DFT results

amorphous HfO2 surface bearing 6.7 OH groups per nm², HfCl4 adsorbed on a full inhibitor layer of butyltrihydroxysilane (bound by Si(nBu)(OH)3 + OH* → SiC4H11O3* + H2O; 4.2 per nm²), 1.19 nm² slab cell, gas phase at 10 Pa by transition-state theory on rev-vdW-DF2//r²SCAN+rVV10 (remark: not checked against measurements; one patch of a glass that a learned potential made; the reference layer relaxed to a lower form; with estimated vibrations) → log10 of the equilibrium fractional coverage by the intact molecule, ignoring reactions (250 °C) -9.1
Si0.5Ge0.5(100) with OH on each dimer's Si and H on its Ge, on alternate sides of the row, reaction O-[C3H9Si]* + HfCl4 → O-HfCl3* + [C3H9Si]Cl at a full inhibitor layer of (dimethylamino)trimethylsilane (bound by SiMe3(NMe2) + H* → SiC3H9* + C2H7N; 3.3 per nm²), supercell area of 1.22 nm² by r²SCAN+rVV10 (remark: not checked against measurements; a higher saddle may lie on the way; one random arrangement of the alloy) → transition-state energy (relative to the separated reactants) 2.31 eV, activation barrier (from the adsorbed state) 2.67 eV
(2×1)-reconstructed Si(100) with each dimer capped by one NH2 and one H (NH2 groups all on the same side of the row), reaction [C4H9S]* + Hf(NMe2)4 → NMe2* + [C4H9S]Hf(NMe2)3 (Hf(NMe2)4 = tetrakis(dimethylamido)hafnium) at a full inhibitor layer of butanethiol (bound by BuSH + NH2* → C4H9S* + NH3; 3.4 per nm²), less one molecule per cell,, 1.18 nm² slab cell, gas phase at 10 Pa by transition-state theory on r²SCAN+rVV10 (remark: not checked against measurements; from a constrained structure, not a true saddle; with estimated vibrations) → log10 of the prefactor of the reaction from the adsorbed state in s⁻¹ (250 °C) 8.6, log10 of the rate constant of the reaction from the adsorbed state in s⁻¹ (250 °C) -0.3
distorted bare cubic TaN(100) surface, reaction HfCp(NMe2)3 → C11H22HfN3* + H* (by C-H scission, on the surface's metal atoms; HfCp(NMe2)3 = (cyclopentadienyl)tris(dimethylamido)hafnium), 1.54 nm² slab cell, gas phase at 10 Pa by transition-state theory on rev-vdW-DF2//r²SCAN+rVV10 (remark: this method missed its lab check on sticking probabilities; a structure isn't fully relaxed; its electronic state is in doubt; the ideal slab's distortion is peculiar to this cell; with estimated vibrations) → log10 of the reverse rate constant in s⁻¹ (250 °C) -2.5, log10 of the reaction probability per collision (250 °C) 0.0
clean (110) facet of Mo, reaction Mo(cht)(CO)3 → Mo(cht)(CO)2* + CO* (Mo(cht)(CO)3 = tricarbonyl(cycloheptatriene)molybdenum) at a full inhibitor layer of pyridine (bound by pyridine → C5H4N* + ½ H2; 4.6 per nm²), 1.54 nm² slab cell, gas phase at 10 Pa by transition-state theory on r²SCAN+rVV10 (remark: not checked against measurements; a spectator ligand has slipped on or left its metal; from a constrained structure, not a true saddle; the inhibitors move aside, over an unknown barrier; the top is only an upper limit; the top may be a constrained point on the way into the layer; the top of the way in, as none of the reaction's own was located; with estimated vibrations) → log10 of the prefactor of the reaction from the adsorbed state in s⁻¹ (250 °C) 10.1
Ru(0001) (clean) vs. a-Si3N4 (4.3 F per nm², 4.3 NH per nm²), initial uptake of bis(ethylcyclopentadienyl)ruthenium with no inhibitor, precursor partial pressure 10 Pa by transition-state theory on rev-vdW-DF2//r²SCAN+rVV10 (no better than guessing on published processes) (remark: this method missed its lab check on sticking probabilities; first steps on ideal surfaces, not a film's selectivity; one patch of a glass that a learned potential made; the limits are for a further step that takes 1 s or no time; the slab has a lower form; this approach missed its lab check on selectivity; uptake on Ru(0001) may be too high) → lower limit of log10 of the uptake rate on Ru(0001) over that on fluorinated Si3N4 (150 °C) 24.3, upper limit of log10 of the uptake rate on Ru(0001) over that on fluorinated Si3N4 (150 °C) 26.4
amorphous TiO2 with 4.1 OH per nm², reaction Mo(C6H6)2 → Mo(C6H6)* + C6H6, 1.46 nm² cell by rev-vdW-DF2//r²SCAN+rVV10 (remark: not checked against measurements; a structure isn't fully relaxed; its electronic state is in doubt; one patch of a glass that a learned potential made) → reaction energy (from the separated reactants to the adsorbed products) -0.17 eV
clean (110) facet of W, bis(acetylacetonato)dioxomolybdenum adsorbed on a full inhibitor layer of bis(dimethylamino)dimethylsilane (bound by SiMe2(NMe2)2 → SiC4H12N* + C2H6N*; 1.3 per nm²), less one molecule per cell,, supercell area of 1.48 nm² by rev-vdW-DF2//r²SCAN+rVV10 (remark: not checked against measurements) → molecular adsorption energy (negative if bound) -5.27 eV